First-principles data

Task: estimate the HSE06 result for AuCaGaIn(110) surface (C2/m) (8.2 Å film) (remark: doubtful: it includes the strain energy of another functional's geometry).
Answer: specific surface energy 0.92 J/m2

Q: What does rMS-RPBEl give for Au2In2Ni3(0001) surface (R-3m) (6.7 Å film) (remark: doubtful: it includes the strain energy of another functional's geometry)?
A: The specific surface energy is 1.13 J/m2.

Task: estimate the MACE-MPA-0 (machine-learned potential) result for MgNi4Sc5(101) surface (P4/mmm) (12.4 Å film).
Answer: specific surface energy 1.47 J/m2

Task: estimate the r2SCAN+SOC result for P3Y2Zr(100) surface (I4/mmm) (9.7 Å film) (remark: doubtful: it includes the strain energy of another functional's geometry).
Answer: specific surface energy 1.53 J/m2

Task: estimate the PET-OMat-S (machine-learned potential) result for BaCaPt(100) surface (P4/nmm) (11.8 Å film).
Answer: specific surface energy 0.32 J/m2

Task: estimate the PBEsol result for Ca2MgNi2(100) surface (Immm) (6.2 Å film).
Answer: specific surface energy 1.06 J/m2

Task: estimate the PET-OMat-S (machine-learned potential) result for MoPt5(10-10) surface (P-62m) (8.3 Å film).
Answer: specific surface energy 1.86 J/m2

Task: estimate the r2SCAN result for ordered Hg0.5Zn0.5S0.75Te0.25(11-20) surface (P3m1) (10.1 Å film).
Answer: specific surface energy 0.09 J/m2

Task: estimate the PBEsol result for ordered Sn0.5Ge0.5Se0.5Te0.5(11-20) surface (R3m) (4.2 Å film).
Answer: specific surface energy 0.27 J/m2

Task: estimate the PET-OMat-S (machine-learned potential) result for AuCsTe3U(110) surface (Cmcm) (4.2 Å film).
Answer: specific surface energy 0.37 J/m2

Q: What does PET-OMat-S (machine-learned potential) give for CoHfSi2(001) surface (Cmcm) (7.8 Å film)?
A: The specific surface energy is 1.52 J/m2.

Task: estimate the r2SCAN result for GeNaP(11-20) surface (P63mc) (3.6 Å film).
Answer: specific surface energy 0.54 J/m2

Task: estimate the EAM (force field) result for Co2CuNi2(10-10) surface (P-3m1) (6.4 Å film).
Answer: specific surface energy 2.16 J/m2

Task: estimate the PBEsol result for NbNi3(0001) surface (P63/mmc) (8.5 Å film).
Answer: specific surface energy 2.39 J/m2

Task: estimate the MACE-MPA-0 (machine-learned potential) result for the (100) surface of Sc2ZrIn (I4/mmm) (6.6 Å film).
Answer: specific surface energy 1.29 J/m2

Task: estimate the PBEsol result for the (001) surface of NbNi2 (I4/mmm) (11.7 Å film).
Answer: specific surface energy 2.69 J/m2

Q: What does HSE03 give for BaGa2Mg3(110) surface (C2/m) (8.8 Å film) (remark: doubtful: it includes the strain energy of another functional's geometry)?
A: The specific surface energy is 0.84 J/m2.

Q: What does HSE06 give for the (110) surface of Ta4Ru (I4/m) (10.2 Å film) (remark: doubtful: it includes the strain energy of another functional's geometry)?
A: The specific surface energy is 3.39 J/m2.

Q: What does r2SCAN give for AlC2Cr4Ge(11-20) surface (P-6m2) (7.1 Å film) (remark: doubtful: the reference from which the result counts may be unsound)?
A: The specific surface energy is 1.66 J/m2.

Q: What does PET-MAD-S 1.6 (machine-learned potential) give for the (10-10) surface of KRhSe2 (P-3m1) (13.2 Å film)?
A: The specific surface energy is 0.50 J/m2.

Task: estimate the MS-B86bl result for the (010) surface of TiIrGe (Pnma) (7.9 Å film) (remark: doubtful: it includes the strain energy of another functional's geometry).
Answer: specific surface energy 2.04 J/m2

Q: What does PBEsol give for MoV3(001) surface (Cmcm) (8.6 Å film)?
A: The specific surface energy is 2.77 J/m2.

Task: estimate the PBEsol result for CdCu2GeS4(100) surface (I-42m) (13.6 Å film).
Answer: specific surface energy 0.85 J/m2

Task: estimate the HISS result for AlAu2(010) surface (Cmc21) (13.3 Å film) (remark: doubtful: it includes the strain energy of another functional's geometry).
Answer: specific surface energy 1.24 J/m2